Calculated properties

crystal  case  theory  remark  result
a-In–Ga–Zn–O with cation ratio In:Ga:Zn = 3:1:1  O atom (bonded to 2 In and 1 Ga; 2.64 Å from the defect) at an O vacancy with one H 2.9 Å away (charge -1; as H on metal; the missing O was bonded to 2 In, 1 Ga and 1 Zn; the metals nearest to the vacant site are Ga at 1.4 Å, In at 2.0 Å, In at 2.2 Å, Zn at 2.4 Å and Ga at 3.2 Å)  LAK on r2SCAN geometries  such values missed their lab check; a learned potential made the glass; the structure isn't a minimum in HSE06; it may ionize in a larger cell; metals trap two of the electrons, and in HSE06 such forms are almost never as stable as charge +1  ¹⁷O quadrupolar coupling constant C_Q 4.22 MHz
tantalum adatom on tungsten (100)  -  transition-state theory on RPBE with r2SCAN+rVV10's prefactor  the same calculation in r2SCAN+rVV10 missed its lab check on barriers  hop frequency per pathway in the easiest direction at 25 °C 4.8e-18 s⁻¹; hop frequency per pathway in the easiest direction at 100 °C 4.6e-12 s⁻¹; hop frequency per pathway in the easiest direction at 250 °C 3.1e-05 s⁻¹; hop frequency per pathway in the easiest direction at 400 °C 0.18 s⁻¹
anatase (titania)  nitrogen substitutional on oxygen, net spin 1 μB at charge +6 and 0 μB at charge +5, in a metastable form at charge +6  r2SCAN  it has rearranged away from the named sites; one charge is never the lowest (negative U); an unsure charge correction; the carrier changes its orbital on the way; one charge would lose its carrier to a band; the host also self-traps holes; from an extrapolated curve; such barriers missed their lab check, and real ones can be far lower  classical h⁺ capture barrier (CCD curve crossing, q_initial = +5) 0.31 eV
the intermediate in the aqueous cleavage of the Si-O bond of SiF-O at a corner of the prism Si6O9, on the edge between its two triangles, whose other corners bear H (a cluster model of SiO2) by OH⁻  3 further explicit waters, etchant at 1 mol/L, associative path; at this point: adduct  B3LYP-D4/C-PCM  -  internuclear distance of the scissile Si–O bond to the leaving group 1.679 Å